Simulation summary

Crystal & Case & Functional & Remark & Result \\
\hline
hydroxylated rutile SnO2(110), with 4.7 terminal OH and 4.7 bridging OH per nm² & reaction O-H* + SnMe4 → O-SnMe3* + CH4 (first ligand exchange), 1.29 nm² cell & r2SCAN+rVV10 & sensitive to the slab's thickness & H-C distance at the transition state (a bond that the reaction forms) 1.30 Å; Sn-O distance at the transition state (a bond that the reaction forms) 3.28 Å; O-H distance at the transition state (a bond that the reaction breaks) 1.37 Å; Sn-C distance at the transition state (a bond that the reaction breaks) 2.26 Å; lower bound on the transition state's imaginary frequency 937 cm-1 \\
low-cristobalite SiO₂(101) with 4.9 single silanol groups per square nanometre & reaction O-Ni(C5H5)* + H2S → O-Ni(SH)* + CpH (co-reactant's ligand exchange; following O-H* + NiCp2 → O-Ni(C5H5)* + CpH; the grafted Ni is bonded to one O of the surface), 1.63 nm² slab cell & r2SCAN+rVV10 & - & H-C distance at the transition state (a bond that the reaction forms) 1.66 Å; Ni-S distance at the transition state (a bond that the reaction forms) 2.18 Å; S-H distance at the transition state (a bond that the reaction breaks) 2.70 Å; Ni-C distance at the transition state (a bond that the reaction breaks, shortest of 5) 2.03 Å; Ni-C distance at the transition state (a bond that the reaction breaks, longest of 5) 2.20 Å; lower bound on the transition state's imaginary frequency 678 cm-1 \\
4H-SiC(0001) with every top-layer Si capped by one H & reaction Si-H* + AlMe3 → Si-AlMe2* + CH4 (ligand exchange on a hydrogen-ended surface), periodic cell with a 0.98 nm² cross section & r2SCAN+rVV10 & on the hexagonally stacked one of this polytype's two terraces & H-C distance at the transition state (a bond that the reaction forms) 1.57 Å; Al-Si distance at the transition state (a bond that the reaction forms) 2.95 Å; Si-H distance at the transition state (a bond that the reaction breaks) 1.97 Å; Al-C distance at the transition state (a bond that the reaction breaks) 2.09 Å; lower bound on the transition state's imaginary frequency 1228 cm-1 \\